Calculated properties

We ran HSE06 ΔSCF on r2SCAN+rVV10 geometries on a surface O atom (bonded to H and Ga, and to In of the adsorbate; 0.4 Å below the adsorbate-free surface's top heavy atom) beside intact adsorbed InCp on non-crystalline InGaZnO₄ carrying 6.9 OH per nm² of surface (surface concentration Γ = 0.86 nm⁻²) (remark: its lab check passed, but had no case like this; one small patch, and a learned potential made the glass; the surface is metastable, as it has a lower form; partly dissociated, with a bond stretched by over 18%) and found that its O 1s core ionization energy (relative to the vacuum level of the surface with no adsorbate, calibrated using one experimental peak) is 536.84 eV and its XPS chemical shift of O 1s from the substrate component is 2.31 eV.
When an O atom (in a molecule with no bond to the surface; bonded to C; accepting 2 H bonds from O) of intact adsorbed acetylacetone (enol) on α-cristobalite SiO₂(101) surface with 4.9 single silanol groups per nm² (surface concentration Γ = 0.61 nm⁻²) is calculated with HSE06 ΔSCF on r2SCAN+rVV10 geometries (remark: its lab check passed, but had no case like this), the O 1s core ionization energy (relative to the vacuum level of the surface with no adsorbate, calibrated using one experimental peak) is 537.79 eV and the XPS chemical shift of O 1s from the substrate component is -0.16 eV.
When a surface O atom (bonded to 2 Zr, and to Si of the adsorbate; 0.2 Å above the adsorbate-free surface's top heavy atom) beside reacted SiMe3(NHSiMe3) (split into C3H9Si (on O) and C3H10NSi (on Zr)) on bare monoclinic ZrO2(-111) (coverage 0.75 per nm²) is calculated with HSE06 ΔSCF on r2SCAN+rVV10 geometries (remark: its lab check passed, but had no case like this; other products may be lower), the O 1s core ionization energy (relative to the vacuum level of the surface with no adsorbate, calibrated using one experimental peak) is 535.83 eV and the XPS chemical shift of O 1s from the substrate component is 0.66 eV.
When a surface O atom (bonded to 2 Al, and to Ir of the adsorbate; accepting an H bond from O; 0.1 Å below the adsorbate-free surface's top heavy atom) beside the adsorbed product of the step O-H* + Ir(acac)3 → O-Ir(acac)2* + Hacac on hydroxylated α-Al₂O₃(0001) surface with 15.3 bridging OH groups per nm² (surface concentration Γ = 0.73 nm⁻²) is calculated with HSE06 ΔSCF on r2SCAN+rVV10 geometries (remark: its lab check passed, but had no case like this; the product may have lower forms), the O 1s core ionization energy (relative to the vacuum level of the surface with no adsorbate, calibrated using one experimental peak) is 533.39 eV and the XPS chemical shift of O 1s from the substrate component is -0.77 eV.
We ran HSE06 ΔSCF on r2SCAN+rVV10 geometries on an O atom (bonded to C; one of 5 alike) of intact adsorbed Mo(CO)6 on fluorinated (1̄11) surface of monoclinic HfO₂ with 18.3 F atoms per nm² (surface concentration Γ = 0.76 nm⁻²) (remark: its lab check passed, but had no case like this; the surface is metastable, as it has a lower form; a bond of the surface opens) and found that its O 1s core ionization energy (relative to the vacuum level of the surface with no adsorbate, calibrated using one experimental peak) is 539.70 eV and its XPS chemical shift of O 1s from the substrate component is 1.75 eV.
We ran r2SCAN ΔSCF on r2SCAN+rVV10 geometries on an O atom (bonded to H and C, and to Al of the surface) of intact adsorbed acetic acid on bare Al(111) (coverage 0.91 per nm²) (remark: its lab check passed, but had no case like this) and found that its O 1s core-level binding energy relative to E_F (calibrated against one experimental peak) is 533.10 eV.
When an O atom (in ClMoO2; bonded to Mo) of reacted MoO2Cl2 (split into ClMoO2 (on Ge and Si) and Cl (on Si)) on pristine Si₀.₅Ge₀.₅(100) with buckled dimers in a p(2×2) arrangement (surface concentration Γ = 0.82 nm⁻²) is calculated with r2SCAN ΔSCF on r2SCAN+rVV10 geometries (remark: its lab check passed, but had no case like this; one random arrangement of the alloy; other products may be lower; less sure, as electrons probably drifted into a level that the hole pulls down), the O 1s core ionization energy (relative to the vacuum level of the surface with no adsorbate, calibrated using one experimental peak) is 535.76 eV.
When an O atom (in ClMoO2; bonded to Mo, and to Si of the surface) of the adsorbed product of the step MoO2Cl2 → MoO2Cl* + Cl* on clean Si(100)-p(2×2) with buckled dimers (surface concentration Γ = 0.85 nm⁻²) is calculated with HSE06 ΔSCF on r2SCAN+rVV10 geometries (remark: its lab check passed, but had no case like this; the product may have lower forms; less sure, as electrons probably drifted into a level that the hole pulls down), the O 1s core ionization energy (relative to the vacuum level of the surface with no adsorbate, calibrated using one experimental peak) is 535.77 eV.